Formula & Space group & System & Method & Remark & Result \\
\hline
ordered FrCs$_{3}$Te$_{1.5}$Se$_{0.5}$ & Fmm2 & - & SCAN & - & hole mass (harmonic mean over directions) 1.997 m_e \\
GaAl2BAs4 & R3m & - & PET-OMat-S (machine-learned potential) & without LO-TO splitting & highest zone-center phonon frequency 624 cm⁻¹ \\
Ge$_{7}$Si$_{4}$Sn & P1 & - & HSE06 & - & formation energy 0.04 eV per atom \\
AsO$_{4}$Ta & Pnc2 & - & r2SCAN+D3(BJ)-ATM & doubtful: it includes the strain energy of another functional's geometry & formation energy -2.22 eV per atom \\
scheelite LuNbO4 & I41/a & -0.5% biaxial strain in the (001) plane & PBEsol & - & energy relative to the unstrained cell 0.678 meV/atom; mean in-plane stress, positive in tension -1.857 GPa \\
Na2MgSnSe4 & I-4 & - & PBEsol & - & lowest optical phonon at the zone centre (negative if imaginary) 49.86 cm⁻¹; mean electronic relative permittivity 5.193; long-wavelength refractive index (mean over directions) 2.279; birefringence (extraordinary less ordinary index) 0.005 \\
Cu$_{2}$RuTi$_{6}$Zn$_{3}$ & Cmmm & - & r2SCAN & - & formation energy -0.26 eV per atom \\
ordered ThSi$_{0.5}$Ge$_{0.5}$Se & Immm & - & r2SCAN & - & calculated band gap 0.00 eV \\
IrRuScZr & F$\bar{4}$3m & - & PET-OMat-S (machine-learned potential) & - & bulk modulus 169 GPa \\
NiPtSn2 & P-3m1 & on the lattice of NiPtBi2 & r2SCAN-L & - & calculated band gap 0.00 eV \\
AgCsMgS$_{2}$ & Cmme & (010) biaxial strain, ε = -1.5% & r2SCAN+D3(BJ)-ATM+SOC & - & energy relative to the unstrained cell 2.092 meV/atom; mean in-plane stress, positive in tension -0.848 GPa \\
Cs2KMoF6 & Fm-3m & - & PBEsol & - & net magnetic moment 0.30 μB per atom \\
Hg$_{7}$S$_{3}$SeTe$_{3}$ & R3m & fixed Cd$_{7}$S$_{3}$SeTe$_{3}$ cell & HSE06 & - & calculated band gap 0.00 eV \\
AgPtCu4 & F-43m & - & HSEsol+SOC & - & density of states within about 0.2 eV of the Fermi level 0.306 states/eV per atom \\
SnSi7 & Pm & - & PBEsol & - & volume 21.5 Å³ per atom \\
GaRe$_{5}$ & Cmmm & (100) biaxial strain, ε = +1.5% & LAK & - & density of states within about 0.2 eV of the Fermi level 0.847 states/eV per atom \\